When interstitial Si in ScAl7N8 (space group Cm) (an ordered alloy) is calculated with HSE06 hybrid DFT (remark: the guest may have taken a host atom's site; this charge state isn't settled), the distance from the Si atom to its nearest neighbour, N (charge +4) is 1.70 Å and the distance from the Si atom to its nearest neighbour, N (charge +3) is 1.71 Å.
We ran DD-RSH-CAM on Si incorporated on the B sublattice in h-boron nitride (space group P6₃/mmc, #194) and found that its distance from the Si atom to its nearest neighbour, N (charge +1) is 1.66 Å, its displacement of the Si atom from the lattice site (charge +1) is 0.81 Å, its distance from the Si atom to its nearest neighbour, N (charge 0) is 1.67 Å, its displacement of the Si atom from the lattice site (charge 0) is 0.51 Å, its distance from the Si atom to its nearest neighbour, N (charge -1) is 1.72 Å and its displacement of the Si atom from the lattice site (charge -1) is 0.86 Å.
We ran HSE06 hybrid DFT on Si incorporated on the N sublattice in InAl₇N₈ (space group Cm, #8) (ordered alloy, Wyckoff position 2a, coordinated by 4 Al at an average distance of 1.94 Å) and found that its distance from the Si atom to its nearest neighbour, N (charge +5) is 1.86 Å, its displacement of the Si atom from the lattice site (charge +5) is 1.61 Å, its distance from the Si atom to its nearest neighbour, Al (charge +1) is 2.32 Å, its displacement of the Si atom from the lattice site (charge +1) is 0.17 Å, its distance from the Si atom to its nearest neighbour, Al (charge 0) is 2.30 Å and its displacement of the Si atom from the lattice site (charge 0) is 0.15 Å.
We ran r2SCAN meta-GGA on Si in an interstitial position in AlN (aluminium nitride) (remark: this charge state isn't settled) and found that its distance from the Si atom to its nearest neighbour, N (charge 0) is 1.67 Å.
We ran DD-RSH-CAM on Si in an interstitial position in GaAl₇N₈ (space group Cm, #8) (alloy with an ordered atomic arrangement) and found that its distance from the Si atom to its nearest neighbour, N (charge +4) is 1.72 Å, its distance from the Si atom to its nearest neighbour, N (charge +2) is 1.77 Å, its distance from the Si atom to its nearest neighbour, N (charge 0) is 1.78 Å, its distance from the Si atom to its nearest neighbour, N (charge -1) is 1.69 Å and its distance from the Si atom to its nearest neighbour, N (charge -2) is 1.78 Å.